First-principles data

HISS + one-dimensional multiphonon theory with HSE06 coupling predicts that interstitial N in wurtzite GaN [P63mc] (net spin 2 μB at charge +1 and 1 μB at charge 0) (remark: other routes probably dominate; such values missed their lab check badly, and real capture can be far faster) has a direct nonradiative multiphonon electron capture cross section at T = 300 K, initial charge state +1 of 1.7e-17 cm². HISS + one-dimensional multiphonon theory with HSE06 coupling gives an iridium interstitial defect in monoclinic HfO2 (spin magnetic moments of 1 and 0 μB in charge states +4 and +3, respectively) (remark: an unsure charge correction; the host also self-traps holes; the repulsion is overstated; such values missed their lab check badly, and real capture can be far faster) a direct MPE hole capture cross section at 300 K (initial charge +3) of 3.2e-22 cm². HSE06 + one-dimensional multiphonon theory predicts that a nitrogen vacancy in beta-Si3N4 [#176] (3-fold Si-coordinated N site, mean distance 1.73 Å, total magnetic moment 0 μB for q = +1 and 1 μB for q = 0) (remark: the carrier changes its orbital on the way; from an extrapolated curve; other routes probably dominate; such values missed their lab check badly, and real capture can be far faster) has a direct nonradiative multiphonon electron capture cross section at T = 300 K, initial charge state +1 of 1.7e-21 cm², a direct nonradiative multiphonon electron capture cross section at T = 150 K, initial charge state +1 of 4.7e-22 cm², a direct nonradiative multiphonon electron capture cross section at T = 450 K, initial charge state +1 of 8e-21 cm², a Cn (300 K, direct multiphonon capture, defect charge q = +1 before capture) of 2.3e-14 cm³/s and an activation energy of the electron capture cross-section near 300 K, charge state +1 of 0.08 eV. DD-r²SCAN + one-dimensional multiphonon theory with HSE06 coupling predicts that the carbon self-interstitial in 4H-SiC (N↑ − N↓ equivalent to 2 μB at q = 0 and 1 μB at q = -1, higher-lying local minimum at q = 0) (remark: from an extrapolated curve; other routes probably dominate; such values missed their lab check badly, and real capture can be far faster) has a direct MPE hole capture cross section at 300 K (initial charge -1) of 5.3e-22 cm². HISS + one-dimensional multiphonon theory with HSE06 coupling predicts that a complex of the vacancy and antimony on a lattice site in Si (spin magnetic moments of 0 and 1 μB in charge states +1 and 0, respectively) (remark: the spin is unsure; such values missed their lab check badly, and real capture can be far faster) has a direct MPE hole capture cross section at 300 K (initial charge 0) of 6.8e-15 cm².